Simulation summary

B4Pt6Sr (#164) was studied in DFT (r2SCAN), where its elongation of the equilibrium shape equals 1.48, its flatness of the equilibrium shape equals 1, its share of the equilibrium shape on its main form of face equals 28 %, its mean surface energy of the equilibrium shape equals 1.29 J/m², its formation energy of a 5 nm particle equals -0.327 eV per atom and its sphericity of the equilibrium shape equals 0.95.
N8Sc3Ti5 (#166) was studied in DFT (r2SCAN), where its elongation of the equilibrium shape equals 1, its flatness of the equilibrium shape equals 1, its share of the equilibrium shape on its main form of face equals 100 %, its mean surface energy of the equilibrium shape equals 1.42 J/m², its formation energy of a 5 nm particle equals -1.894 eV per atom and its sphericity of the equilibrium shape equals 0.81.
Y8TiN6 (R-3) was studied in r²SCAN+rVV10, where its elongation of the equilibrium shape equals 1, its flatness of the equilibrium shape equals 1.208, its share of the equilibrium shape on its main form of face equals 55 %, its mean surface energy of the equilibrium shape equals 1.24 J/m², its formation energy of a 5 nm particle equals -1.330 eV per atom and its sphericity of the equilibrium shape equals 0.90.
Within DFT (r2SCAN), GeSc2 (#62) is found to have an elongation of the equilibrium shape of 1.07, a flatness of the equilibrium shape of 1.06, a share of the equilibrium shape on its main form of face of 23 %, a mean surface energy of the equilibrium shape of 1.375 J/m², a formation energy of a 5 nm particle of -0.519 eV per atom and a sphericity of the equilibrium shape of 0.96.
BBe3Nb3 (#44) was studied in DFT (r2SCAN), where its elongation of the equilibrium shape equals 1.02, its flatness of the equilibrium shape equals 1, its share of the equilibrium shape on its main form of face equals 34 %, its mean surface energy of the equilibrium shape equals 2.94 J/m², its formation energy of a 5 nm particle equals -0.120 eV per atom and its sphericity of the equilibrium shape equals 0.96.
Within DFT (r2SCAN), LiPRu (#129) is found to have an elongation of the equilibrium shape of 1, a flatness of the equilibrium shape of 3.14, a share of the equilibrium shape on its main form of face of 59 %, a mean surface energy of the equilibrium shape of 0.94 J/m², a formation energy of a 5 nm particle of -0.637 eV per atom and a sphericity of the equilibrium shape of 0.75.
Cu4In (Imma) was studied in DFT (r2SCAN), where its elongation of the equilibrium shape equals 1.03, its flatness of the equilibrium shape equals 1.05, its share of the equilibrium shape on its main form of face equals 28 %, its mean surface energy of the equilibrium shape equals 1.28 J/m², its formation energy of a 5 nm particle equals 0.150 eV per atom and its sphericity of the equilibrium shape equals 0.96.
CuScSi (#62) was studied in DFT (r2SCAN), where its elongation of the equilibrium shape equals 1.06, its flatness of the equilibrium shape equals 1.099, its share of the equilibrium shape on its main form of face equals 22 %, its mean surface energy of the equilibrium shape equals 1.60 J/m², its formation energy of a 5 nm particle equals -0.496 eV per atom and its sphericity of the equilibrium shape equals 0.95.
Within r²SCAN+rVV10, BiNaO2 (#15) is found to have an elongation of the equilibrium shape of 1.32, a flatness of the equilibrium shape of 1.24, a share of the equilibrium shape on its main form of face of 29 %, a mean surface energy of the equilibrium shape of 0.47 J/m², a formation energy of a 5 nm particle of -1.465 eV per atom and a sphericity of the equilibrium shape of 0.90.
Within DFT (r2SCAN), ScZr3Sb2 (I4mm) is found to have an elongation of the equilibrium shape of 1, a flatness of the equilibrium shape of 1.16, a mean surface energy of the equilibrium shape of 1.27 J/m², a formation energy of a 5 nm particle of -0.555 eV per atom and a sphericity of the equilibrium shape of 0.92.
Within r²SCAN+rVV10, CHfNTi (#160) is found to have an elongation of the equilibrium shape of 1, a flatness of the equilibrium shape of 1.003, a share of the equilibrium shape on its main form of face of 100 %, a mean surface energy of the equilibrium shape of 1.91 J/m², a formation energy of a 5 nm particle of -1.355 eV per atom and a sphericity of the equilibrium shape of 0.81.
Within DFT (r2SCAN), B4CaF2O6 (#2) is found to have an elongation of the equilibrium shape of 1.211, a flatness of the equilibrium shape of 2.13, a share of the equilibrium shape on its main form of face of 51 %, a mean surface energy of the equilibrium shape of 0.53 J/m², a formation energy of a 5 nm particle of -2.887 eV per atom and a sphericity of the equilibrium shape of 0.77.
Al6MoTi (#123) was studied in DFT (r2SCAN), where its elongation of the equilibrium shape equals 1.1, its flatness of the equilibrium shape equals 1, its mean surface energy of the equilibrium shape equals 1.684 J/m², its formation energy of a 5 nm particle equals -0.192 eV per atom and its sphericity of the equilibrium shape equals 0.93.
Within r²SCAN+rVV10, B2K2S7 (#15) is found to have an elongation of the equilibrium shape of 2.07, a flatness of the equilibrium shape of 1.11, a share of the equilibrium shape on its main form of face of 55 %, a mean surface energy of the equilibrium shape of 0.296 J/m², a formation energy of a 5 nm particle of -0.718 eV per atom and a sphericity of the equilibrium shape of 0.85.
AsHf2Te2 (#166) was studied in r²SCAN+rVV10, where its elongation of the equilibrium shape equals 1, its flatness of the equilibrium shape equals 4.11, its share of the equilibrium shape on its main form of face equals 66 %, its mean surface energy of the equilibrium shape equals 0.386 J/m², its formation energy of a 5 nm particle equals -0.951 eV per atom and its sphericity of the equilibrium shape equals 0.66.
GaIrY (#62) was studied in DFT (r2SCAN), where its elongation of the equilibrium shape equals 1.03, its flatness of the equilibrium shape equals 1.13, its share of the equilibrium shape on its main form of face equals 24 %, its mean surface energy of the equilibrium shape equals 1.40 J/m², its formation energy of a 5 nm particle equals -0.736 eV per atom and its sphericity of the equilibrium shape equals 0.96.
Within r²SCAN+rVV10, layered LiMoO2 (#166) is found to have an elongation of the equilibrium shape of 1.
Within r²SCAN+rVV10, P2STb3 (#71) is found to have an elongation of the equilibrium shape of 1, a flatness of the equilibrium shape of 1.003, a mean surface energy of the equilibrium shape of 0.99 J/m², a formation energy of a 5 nm particle of -1.914 eV per atom and a sphericity of the equilibrium shape of 0.81.
Within r²SCAN+rVV10, La4Au2O (Cmce) is found to have an elongation of the equilibrium shape of 1.01, a flatness of the equilibrium shape of 1.035, a share of the equilibrium shape on its main form of face of 19 %, a mean surface energy of the equilibrium shape of 1.04 J/m², a formation energy of a 5 nm particle of -1.149 eV per atom and a sphericity of the equilibrium shape of 0.97.
HPd4 (#221) was studied in DFT (r2SCAN) (remark: with most of the surface rearranged), where its elongation of the equilibrium shape equals 1, its flatness of the equilibrium shape equals 1, its share of the equilibrium shape on its main form of face equals 73 %, its mean surface energy of the equilibrium shape equals 1.31 J/m², its formation energy of a 5 nm particle equals 0.114 eV per atom and its sphericity of the equilibrium shape equals 0.92.
NO2Zr8 (#164) was studied in r²SCAN+rVV10, where its elongation of the equilibrium shape equals 1, its flatness of the equilibrium shape equals 1.03, its share of the equilibrium shape on its main form of face equals 36.8 %, its mean surface energy of the equilibrium shape equals 1.77 J/m², its formation energy of a 5 nm particle equals -1.158 eV per atom and its sphericity of the equilibrium shape equals 0.94.
Within DFT (r2SCAN), LaMnSi2 (#63) is found to have an elongation of the equilibrium shape of 1.016, a flatness of the equilibrium shape of 1.22, a share of the equilibrium shape on its main form of face of 40 %, a mean surface energy of the equilibrium shape of 1.08 J/m², a formation energy of a 5 nm particle of -0.489 eV per atom and a sphericity of the equilibrium shape of 0.92.
C3Nb2Ti2 (#12) was studied in DFT (r2SCAN), where its elongation of the equilibrium shape equals 1.07, its flatness of the equilibrium shape equals 1.05, its share of the equilibrium shape on its main form of face equals 63 %, its mean surface energy of the equilibrium shape equals 2.126 J/m², its formation energy of a 5 nm particle equals -0.584 eV per atom and its sphericity of the equilibrium shape equals 0.83.
NiAs-type BiRh was studied in r²SCAN+rVV10 (remark: with most of the surface rearranged), where its elongation of the equilibrium shape equals 1.21, its flatness of the equilibrium shape equals 1, its share of the equilibrium shape on its main form of face equals 76 %, its mean surface energy of the equilibrium shape equals 1.06 J/m², its formation energy of a 5 nm particle equals -0.023 eV per atom and its sphericity of the equilibrium shape equals 0.93.
Within DFT (r2SCAN), Ge3Si3V10 (#42) is found to have an elongation of the equilibrium shape of 1.06, a flatness of the equilibrium shape of 1.123, a share of the equilibrium shape on its main form of face of 28 %, a mean surface energy of the equilibrium shape of 2.12 J/m², a formation energy of a 5 nm particle of -0.281 eV per atom and a sphericity of the equilibrium shape of 0.97.
Within DFT (r2SCAN), Gd10S19 (#86) is found to have an elongation of the equilibrium shape of 1, a flatness of the equilibrium shape of 1.14, a share of the equilibrium shape on its main form of face of 25 %, a mean surface energy of the equilibrium shape of 0.72 J/m² and a formation energy of a 5 nm particle of -1.931 eV per atom.
Al8Mn4Zr (#139) was studied in DFT (r2SCAN), where its elongation of the equilibrium shape equals 1.03, its flatness of the equilibrium shape equals 1, its share of the equilibrium shape on its main form of face equals 26 %, its mean surface energy of the equilibrium shape equals 1.70 J/m², its formation energy of a 5 nm particle equals -0.148 eV per atom and its sphericity of the equilibrium shape equals 0.97.
CuMg2InS4 (I-42m) was studied in r²SCAN+rVV10, where its elongation of the equilibrium shape equals 1.09, its flatness of the equilibrium shape equals 1, its share of the equilibrium shape on its main form of face equals 51 %, its mean surface energy of the equilibrium shape equals 0.75 J/m², its formation energy of a 5 nm particle equals -0.991 eV per atom and its sphericity of the equilibrium shape equals 0.925.
GeO4Ti (#65) was studied in DFT (r2SCAN), where its elongation of the equilibrium shape equals 1.321, its flatness of the equilibrium shape equals 1.36, its share of the equilibrium shape on its main form of face equals 26 %, its mean surface energy of the equilibrium shape equals 1.14 J/m², its formation energy of a 5 nm particle equals -2.464 eV per atom and its sphericity of the equilibrium shape equals 0.91.
Ti3NiZn2 (P4mm) was studied in r²SCAN+rVV10, where its elongation of the equilibrium shape equals 1, its flatness of the equilibrium shape equals 1.06, its share of the equilibrium shape on its main form of face equals 26 %, its mean surface energy of the equilibrium shape equals 2.286 J/m², its formation energy of a 5 nm particle equals -0.006 eV per atom and its sphericity of the equilibrium shape equals 0.95.
Within DFT (r2SCAN), L11 PtCu (R-3m) is found to have an elongation of the equilibrium shape of 1, a flatness of the equilibrium shape of 1.008, a mean surface energy of the equilibrium shape of 1.81 J/m², a formation energy of a 5 nm particle of 0.014 eV per atom and a sphericity of the equilibrium shape of 0.93.
Within DFT (r2SCAN), Ni3RhSi2 (#26) is found to have an elongation of the equilibrium shape of 1, a flatness of the equilibrium shape of 1.05, a share of the equilibrium shape on its main form of face of 30 %, a mean surface energy of the equilibrium shape of 2.13 J/m², a formation energy of a 5 nm particle of -0.437 eV per atom and a sphericity of the equilibrium shape of 0.96.